Simulation summary

## tetragonal Mg5Te4S [I-4, tetragonal]
r²SCAN+rVV10 results
formation enthalpy: -1.1 eV per atom

## orthorhombic ZnBa3Ge2 [Pnma, orthorhombic]
DFT-r2SCAN results
formation enthalpy: -0.6 eV per atom

## tetragonal perovskite TaSrO2N
derived from a search for surface states (r²SCAN) results
remark: the crystal distorts in a learned potential
surface-to-bulk band gap ratio (semilocal DFT): 100 %

## Be2GeSiP4 [I-4]
DFT-r2SCAN results
crystallographic density D_x: 2.95 g cm⁻³
formation energy ΔE_cp relative to the most competing phases: 0 meV atom⁻¹
cohesive energy E_c: 4.11 eV per atom

## monoclinic GaAg2Te3 [Cc, monoclinic]
DFT-r2SCAN results
bulk elastic modulus: 46 GPa

## monoclinic Co3FeB4 [Pm, monoclinic], dilute P solute
DFT-r2SCAN results
solution energy of P: 0.74 eV
dissolution energy of phosphorus at saturation: 1.54 eV
change in supercell volume due to one P atom: 5.9 Å3

## orthorhombic Co3O5B [Pbam, orthorhombic]
r²SCAN+U results
E_f(V_O) at the surface: 1.85 eV

## rhombohedral SnCrSe3 [R-3, rhombohedral], scheme: MBD-FI, parts: layers
HSE06 without dispersion (on r²SCAN+rVV10's structures) results
HSE06 interlayer binding energy without van der Waals correction: 0.1 meV/Å²

## Tl2Cu2Hf3Se8 [C2/m]
DFT-HSE06 results
p-type Fermi surface complexity factor calculated with the HSE06 hybrid functional: 4.3
m_h* in the lightest direction (HSE06): 0.22 m_e
largest principal hole effective mass (HSE06): 31.31 m_e
smallest HSE06-calculated vertical energy distance from the hole band to the next band near the VB edge: 0.22 eV
assured valence-band Fermi surface complexity factor N_v*K* from HSE06: 3.7
assured DOS mass m_d* for holes from HSE06: 1.06 m_e

## orthorhombic Bi2Pb5S8(012) surface [Cmcm, orthorhombic]
DFT-r2SCAN results
E_surf: 0.3 J m-2

## ThSc2 [R-3m]
DFT-r2SCAN results
elongation of the Wulff shape: 1.05
flatness of the Wulff polyhedron: 1
proportion of the equilibrium particle surface occupied by the dominant facet type: 27 %
weighted surface energy γ̄ (Wulff shape): 1.19 J m-2
formation energy E_f of 5 nm NPs: 0.285 eV per atom
degree of sphericity of the equilibrium crystal habit: 0.95

## LiIrB [Fddd], (111) surface
the study of adsorption in HSE06+D4 (starting from r²SCAN's structures) results
remark: on one of two sides that nearly tie
H* adsorption energy ΔE_ads (hybrid DFT, HSE06+D4): -1.45 eV
difference in adsorption energies ΔE_ads(H) − ΔE_ads(S) from D4-corrected HSE06: 1.29 eV